Computed values

According to r²SCAN+rVV10, the etch step F2(g) → F (on a further Si and a further Ge) + F (on the site's own Ge), with the surface's Si-Ge parted (the first reaction of F2 near the Ge-Ge back bond of (*Ge)GeF3; once the site has reacted with 2 F2) on Si0.5Ge0.5(100)-(2×1) with one F per dimer atom (1.22 nm² cell) (remark: one random arrangement of the alloy; the saddle may be that of another motion) has a F-F distance at the transition state (a bond that the reaction breaks) of 1.40 Å and a lower bound on the transition state's imaginary frequency of 39 cm-1.